Calculated properties

PBE predicts that neutral Ga_{Te} in Ga1 Li3 Sr1 Te4 (P-43m) (36-atom simulation cell) has a mean radial displacement of the defect's first coordination shell (positive outward) of 0.531 Å and a maximum host-atom displacement of 0.942 Å.
PBEsol gives a neutral Ti vacancy in Mg2TiSiO6 (R3) (40-atom cell) a mean radial displacement of the defect's first coordination shell (positive outward) of 0.179 Å and a maximum host-atom displacement of 0.314 Å.
LDA gives neutral V_{Ti} (site 1 of 2) in Hf1 Si8 Ti3 (C222) (24-atom simulation cell) a mean radial displacement of the defect's first coordination shell (positive outward) of -0.043 Å and a maximum host-atom displacement of 0.140 Å.
PBEsol predicts that neutral In_{Ga} in Ga1 In1 N1 Sb1 (R3m) (28-atom simulation cell) has a mean radial displacement of the defect's first coordination shell (positive outward) of 0.135 Å and a maximum host-atom displacement of 0.176 Å.
PBEsol predicts that a neutral Nb vacancy (site 1 of 3) in NbSiC2 (P3m1) (48-atom cell) has a mean radial displacement of the defect's first coordination shell (positive outward) of 0.033 Å and a maximum host-atom displacement of 0.153 Å.
r2SCAN gives neutral V_{Sc} (site 1 of 2) in N5 Sc4 Y1 (C2/m) (30-atom simulation cell) a mean radial displacement of the defect's first coordination shell (positive outward) of 0.173 Å and a maximum host-atom displacement of 0.211 Å.
PBE predicts that a neutral Ge-on-Sn antisite in Si2GeSn (P-4m2) (32-atom cell) has a mean radial displacement of the defect's first coordination shell (positive outward) of -0.131 Å and a maximum host-atom displacement of 0.131 Å.
PBEsol predicts that a neutral Si-on-Ti antisite in HfTiSi4 (F222) (36-atom cell) has a mean radial displacement of the defect's first coordination shell (positive outward) of 0.080 Å and a maximum host-atom displacement of 0.117 Å.
r2SCAN gives neutral V_{N} (next to 2 Mo and 4 W) in Mo1 N1 W1 (I-4m2) (30-atom simulation cell) a mean radial displacement of the defect's first coordination shell (positive outward) of -0.104 Å and a maximum host-atom displacement of 0.171 Å.
PBEsol predicts that neutral V_{Sn} (site 2 of 5) in Si1 Sn1 (Cm) (30-atom simulation cell) has a mean radial displacement of the defect's first coordination shell (positive outward) of -0.797 Å and a maximum host-atom displacement of 2.505 Å.
PBEsol predicts that neutral C_{S} in C1 Mn2 Na2 S1 (P4mm) (24-atom simulation cell) has a mean radial displacement of the defect's first coordination shell (positive outward) of 0.018 Å and a maximum host-atom displacement of 0.124 Å.
PBE gives a neutral O vacancy (5-fold site) in SrBe3O4 (P-62c) (48-atom cell) a mean radial displacement of the defect's first coordination shell (positive outward) of 0.021 Å and a maximum host-atom displacement of 0.053 Å.
PBE predicts that neutral Se_{Cd} (site 1 of 3) in Cd1 S1 Se1 Zn1 (Cm) (36-atom simulation cell) has a mean radial displacement of the defect's first coordination shell (positive outward) of 0.048 Å and a maximum host-atom displacement of 0.147 Å.
PBEsol gives neutral V_{Al} (site 1 of 3) in Al5 Ga1 Ti6 (C2/m) (36-atom simulation cell) a mean radial displacement of the defect's first coordination shell (positive outward) of 0.001 Å and a maximum host-atom displacement of 0.025 Å.
PBE predicts that neutral Mg_{Zn} in Mg1 O6 Sn2 Zn1 (R3) (40-atom simulation cell) has a mean radial displacement of the defect's first coordination shell (positive outward) of -0.016 Å and a maximum host-atom displacement of 0.032 Å.
PBEsol predicts that a neutral Mg vacancy (site 2 of 3) in wadsleyite (Mg2SiO4) (Imma) (28-atom cell) has a mean radial displacement of the defect's first coordination shell (positive outward) of 0.104 Å and a maximum host-atom displacement of 0.185 Å.
PBEsol predicts that neutral V_{Al} (site 4 of 5) in Al5 Ga1 N6 (P3m1) (48-atom simulation cell) has a mean radial displacement of the defect's first coordination shell (positive outward) of 0.209 Å and a maximum host-atom displacement of 0.242 Å.
PBEsol gives neutral V_{Ta} in scandium orthotantalate (Pc) (24-atom simulation cell) a mean radial displacement of the defect's first coordination shell (positive outward) of -0.034 Å and a maximum host-atom displacement of 1.030 Å.
PBE gives neutral V_{B} in AlB2-type yttrium diboride (-1% biaxial strain in the (0001) plane, 36-atom supercell) a mean radial displacement of the defect's first coordination shell (positive outward) of 0.295 Å and a maximum host-atom displacement of 0.295 Å.
PBEsol predicts that neutral V_{Pb} (next to 1 S and 5 Te) in Pb3 S1 Te2 (I4/mmm) (30-atom simulation cell) has a mean radial displacement of the defect's first coordination shell (positive outward) of -0.046 Å and a maximum host-atom displacement of 0.258 Å.
PBE gives a neutral Ti-on-Pt antisite in TiPtSi (F-43m) (24-atom cell) a mean radial displacement of the defect's first coordination shell (positive outward) of 0.007 Å and a maximum host-atom displacement of 0.018 Å.
PBEsol predicts that neutral V_{H} in cubic titanium dihydride (48-atom simulation cell) has a mean radial displacement of the defect's first coordination shell (positive outward) of -0.033 Å and a maximum host-atom displacement of 0.033 Å.
PBE predicts that neutral Sn_{Si} in Ge4 Si1 Sn3 (Cm) (-0.5% biaxial strain in the (11-20) plane of the ordered structure, 32-atom supercell) has a mean radial displacement of the defect's first coordination shell (positive outward) of 0.163 Å and a maximum host-atom displacement of 0.206 Å.
PBE+D3(BJ) predicts that neutral V_{Se} (site 5 of 5) in Pt3 Se5 Te1 (P3m1) (36-atom simulation cell) has a mean radial displacement of the defect's first coordination shell (positive outward) of 0.024 Å and a maximum host-atom displacement of 0.123 Å.
PBE predicts that neutral As_{P} (site 1 of 3) in Al3 As1 Ga1 P3 (Pmm2) (32-atom simulation cell) has a mean radial displacement of the defect's first coordination shell (positive outward) of 0.063 Å and a maximum host-atom displacement of 0.065 Å.
PBEsol predicts that neutral V_{Co} in B2 Co1 Fe2 Ni1 (Fmm2) (36-atom simulation cell) has a mean radial displacement of the defect's first coordination shell (positive outward) of -0.041 Å and a maximum host-atom displacement of 0.124 Å.
PBEsol gives neutral V_{Si} (8-fold site) in Al8 C3 Si3 (P-1) (28-atom simulation cell) a mean radial displacement of the defect's first coordination shell (positive outward) of -0.226 Å and a maximum host-atom displacement of 0.503 Å.
PBEsol gives neutral V_{Si} (site 2 of 4) in C5 Si4 Sn1 (P3m1) (30-atom simulation cell) a mean radial displacement of the defect's first coordination shell (positive outward) of 0.317 Å and a maximum host-atom displacement of 0.368 Å.
PBE predicts that neutral V_{As} (site 1 of 5) in Al5 As5 Ga2 P2 (Cm) (42-atom simulation cell) has a mean radial displacement of the defect's first coordination shell (positive outward) of -0.290 Å and a maximum host-atom displacement of 0.437 Å.
r2SCAN gives neutral V_{N} (next to 4 Hf and 2 Ti) in Hf1 N2 Ti1 (P4/mmm) (32-atom simulation cell) a mean radial displacement of the defect's first coordination shell (positive outward) of 0.009 Å and a maximum host-atom displacement of 0.013 Å.
r2SCAN+D3(BJ) predicts that neutral V_{Se} (site 3 of 4) in Mo1 S2 Se2 W1 (P3m1) (36-atom simulation cell) has a mean radial displacement of the defect's first coordination shell (positive outward) of -0.034 Å and a maximum host-atom displacement of 0.052 Å.
PBE+D3(BJ) predicts that neutral V_{Mo} in Mo1 S4 W1 (P-6m2) (+3% biaxial strain in the (0001) plane, 24-atom supercell) has a mean radial displacement of the defect's first coordination shell (positive outward) of 0.031 Å and a maximum host-atom displacement of 0.053 Å.